CuInNi2 (Fm-3m, #225); RPA on RPBE's orbitals, for r2SCAN's lowest face; surface formation energy calculated within the random-phase approximation (RPA) 1.64 J/m²
ScTi3O (Pm-3m); RPA on RPBE's orbitals, for r2SCAN's lowest face; surface formation energy calculated within the random-phase approximation (RPA) 1.50 J/m²
CrB-type VB (Cmcm); RPA on RPBE's orbitals, for r2SCAN+rVV10's lowest face; surface formation energy calculated within the random-phase approximation (RPA) 3.65 J/m²
ilmenite-type O3TiZn (R-3, #148); RPA on RPBE's orbitals, for r2SCAN's lowest face; surface formation energy calculated within the random-phase approximation (RPA) 0.67 J/m²
AlIrLi2 (F-43m, #216); RPA on RPBE's orbitals, for r2SCAN's lowest face; surface formation energy calculated within the random-phase approximation (RPA) 1.17 J/m²
MgO6Ti2Zn (R3, #146); RPA on RPBE's orbitals, for r2SCAN+rVV10's lowest face; surface formation energy calculated within the random-phase approximation (RPA) 0.99 J/m²
RuAl2 (I4/mmm); RPA on RPBE's orbitals, for r2SCAN's lowest face; surface formation energy calculated within the random-phase approximation (RPA) 1.87 J/m²
TiTaC2 (R-3m); RPA on RPBE's orbitals, for r2SCAN's lowest face; surface formation energy calculated within the random-phase approximation (RPA) 2.02 J/m²
delafossite CuGaO2 (R-3m); RPA on RPBE's orbitals, for r2SCAN+rVV10's lowest face; surface formation energy calculated within the random-phase approximation (RPA) 0.91 J/m²
Ca2CuGe (Amm2, #38); RPA on RPBE's orbitals, for r2SCAN's lowest face; surface formation energy calculated within the random-phase approximation (RPA) 0.65 J/m²
Pt2Mo-type VNi2 (Immm); RPA on RPBE's orbitals, for r2SCAN+rVV10's lowest face; surface formation energy calculated within the random-phase approximation (RPA) 2.63 J/m²
NaSbSe2 (R-3m); RPA on RPBE's orbitals, for r2SCAN+rVV10's lowest face; surface formation energy calculated within the random-phase approximation (RPA) 0.27 J/m²
LuNi2Ge2 (I4/mmm); RPA on RPBE's orbitals, for r2SCAN+rVV10's lowest face; surface formation energy calculated within the random-phase approximation (RPA) 1.36 J/m²
rock-salt PbPo; RPA on RPBE's orbitals, for r2SCAN's lowest face; surface formation energy calculated within the random-phase approximation (RPA) 0.35 J/m²
B2 InPd; RPA on RPBE's orbitals, for r2SCAN's lowest face; surface formation energy calculated within the random-phase approximation (RPA) 1.19 J/m²
C2TiV (R-3m, #166); RPA on RPBE's orbitals, for r2SCAN's lowest face; surface formation energy calculated within the random-phase approximation (RPA) 1.80 J/m²
beta-BMo; RPA on RPBE's orbitals, for r2SCAN's lowest face; surface formation energy calculated within the random-phase approximation (RPA) 2.92 J/m²
Ir2Ni (Immm, #71); RPA on RPBE's orbitals, for r2SCAN's lowest face; surface formation energy calculated within the random-phase approximation (RPA) 2.57 J/m²
AlTaZn2 (P4/mmm, #123); RPA on RPBE's orbitals, for r2SCAN's lowest face; surface formation energy calculated within the random-phase approximation (RPA) 2.00 J/m²